First-principles data

At the PBEsol on HSE06 geometries level, a tin–tungsten defect pair (Sn_Hf–W_Hf) in monoclinic HfO2 (charge -2, spin 1, about C1 symmetry, nucleus: O with 3 Hf at 2.08 to 2.35 Å and 1 W at 2.21 Å, 2.21 Å from the atom with the most spin) shows a ¹⁷O hyperfine coupling (Axx + Ayy + Azz)/3 of -0.33 MHz, an A_dip(¹⁷O) (A∥ = A_iso + 2A_dip) of -2.33 MHz, a ¹⁷O quadrupole coupling constant of -1.89 MHz and an integrated spin magnetization in the atom's Voronoi volume of 0.051 electrons.
At the DD-PBE0 on HSE06 geometries level, a gallium–tantalum defect pair (Ga_Zr–Ta_Zr) in monoclinic ZrO2 in P21/c (charge -1, spin 1/2, about C1 symmetry, nucleus: O with 1 Ta at 2.02 Å and 2 Zr at 2.11 to 2.15 Å, 2.02 Å from the atom with the most spin) shows a ¹⁷O hyperfine coupling (Axx + Ayy + Azz)/3 of 3.28 MHz, an A_dip(¹⁷O) (A∥ = A_iso + 2A_dip) of -2.62 MHz, a ¹⁷O quadrupole coupling constant of -1.49 MHz and an integrated spin magnetization in the atom's Voronoi volume of 0.025 electrons.
At the DD-PBE0 on HSE06 geometries level, Ir on Al's site in α-Al2O3 in R-3c (charge -1, spin 1/2, about C1 symmetry, nucleus: O with 3 Al at 1.78 to 1.93 Å and 1 Ir at 2.27 Å, 2.27 Å from the atom with the most spin) shows a ¹⁷O hyperfine coupling (Axx + Ayy + Azz)/3 of -110 MHz, an A_dip(¹⁷O) (A∥ = A_iso + 2A_dip) of -19.7 MHz, a ¹⁷O quadrupole coupling constant of 2.29 MHz and an integrated spin magnetization in the atom's Voronoi volume of 0.122 electrons.